Calculated properties

Q: What does r2SCAN give for a Zn atom (bonded to 5 O at 1.99 to 2.12 Å) in amorphous In-Ga-Zn oxide (In:Ga:Zn = 2:3:1) (defect-free, quenched sample 3) (remark: such values missed their lab check; a learned potential made the glass)?
A: The ⁶⁷Zn NMR quadrupolar coupling parameter C_Q is 20.7 MHz and the quadrupolar asymmetry parameter ηQ is 0.47.

Task: estimate the HSE06 on r2SCAN geometries result for a Zn atom (bonded to 4 O; 2.89 Å from the defect) at interstitial H (charge -1; as H on metal; nearest metals Zn at 1.6 Å, Zn at 2.0 Å, Zn at 2.7 Å, Zn at 2.9 Å and Zn at 3.0 Å) in amorphous ternary oxide containing gallium and zinc in a mole ratio of 1 to 2 (remark: such values missed their lab check; a learned potential made the glass; usually not the lowest form at this charge; includes a lasting rearrangement of the glass).
Answer: ⁶⁷Zn NMR quadrupolar coupling parameter C_Q 23.7 MHz

Q: What does HSE06 on r2SCAN geometries give for a Zn atom (bonded to 4 O; 3.48 Å from the defect) at an O vacancy holding one H (charge -1; as H on metal; the missing O was bonded to 3 Ga; nearest metals Ga at 1.2 Å, Ga at 1.8 Å, Ga at 2.8 Å, Ga at 2.9 Å and Zn at 3.5 Å) in amorphous ternary oxide containing gallium and zinc in a mole ratio of 2 to 1 (remark: such values missed their lab check; a learned potential made the glass; metals trap two of the electrons)?
A: The ⁶⁷Zn NMR quadrupolar coupling parameter C_Q is 24.6 MHz.

Q: What does LAK on r2SCAN geometries give for a Zn atom (bonded to 4 O; to 5 O without the defect; 2.29 Å from the defect) at an O vacancy holding one H (charge +1; as H on metal; the missing O was bonded to 5 Zn; nearest metals Zn at 1.9 Å, Zn at 2.3 Å, Zn at 2.3 Å, Zn at 2.4 Å and Zn at 2.7 Å) in amorphous ternary oxide containing gallium and zinc in a mole ratio of 1 to 5 (remark: such values missed their lab check; a learned potential made the glass)?
A: The ⁶⁷Zn NMR quadrupolar coupling parameter C_Q is -21.7 MHz.